DFT results

When NaLa2Sb3O11 [Pn-3] is calculated with r²SCAN, the density is 6.35 g/cm³, the energy above competing phases is 53 meV/atom and the cohesive energy is 5.11 eV/atom. We ran r2SCAN+rVV10 on Nb2SeO6 [C2/c] and found that its density is 5.22 g/cm³, its energy above competing phases is 97 meV/atom and its cohesive energy is 6.02 eV/atom. When Ca2CoO4 [Pnma] is calculated with r²SCAN, the volume is 14 Å³/atom. We ran r²SCAN on ZrW [P321] and found that its density is 11.58 g/cm³, its energy above competing phases is 35 meV/atom, its cohesive energy is 6.90 eV/atom and its states at Fermi level is 0.60 per eV per atom. We ran r²SCAN on GeW2O7 [P-1] and found that its net magnetic moment is 0.0 μB/atom. When PdB3 [P-3m1] is calculated with r²SCAN, the net magnetic moment is 0.0 μB/atom. We ran HSE06 on Al2CrO5 [Cmcm] and found that its calculated band gap is 2.6 eV. We ran r²SCAN on Nb28V2Si5 [C2/m] (spin-paired calculation) and found that its formation energy is -0.2 eV/atom.